Calculated properties

Formula & Symmetry & Case & Method & Remark & Result \\
\hline
bixbyite In2O3 & Ia-3 & palladium interstitial defect & HSE & a lower state may be missing; this method missed its lab check on levels & zero-phonon line (ZPL) for electron capture at q = +3 1.75 eV; structural relaxation energy after a defect of charge +3 captures an electron 1.23 eV; ⟨ħω⟩ (e⁻ capture, initial q = +3) 60 meV; lower-bound Huang-Rhys factor for capture of an electron by the defect with charge +3 20.4; classical barrier for nonradiative electron capture in the +3 charge state 0.06 eV \\
free-standing (100) slab of antipolar orthorhombic (Pbca) HfO2 with 3 cation layers & - & Miller indices referred to a 10.0 × 5.2 × 5.0 Å cell, clean surface & r²SCAN+rVV10 & not checked against measurements; it may have no barrier to the lower form; only metastable & tensile (+) or compressive (−) surface stress along the cell's 5.04 Å axis -0.76 N/m; τ⊥ (surface stress normal to the 5.04 Å cell edge, tension positive) -1.06 N/m; absolute shear surface stress along the 5.04 Å lattice vector 0.43 N/m \\